Task: estimate the harmonic transition-state theory on optB88-vdW//rev-vdW-DF2 result for CH3C(O)2CHC(CH2)O* + O* -> CH3C(O)2CHC(CH)O* + OH* on Ru (10-15) (remark: the same calculation in rev-vdW-DF2 missed its lab check on barriers).
Answer: common logarithm of the rate constant of the forward reaction in s⁻¹ per site, at 200 °C and unit coverages -5.7, common logarithm of the rate constant of the forward reaction in s⁻¹ per site, at 300 °C and unit coverages -2.5, common logarithm of the rate constant of the forward reaction in s⁻¹ per site, at 400 °C and unit coverages -0.1 and log10 of the site-normalized backward rate constant in s⁻¹ at unit coverages, 300 °C 4.0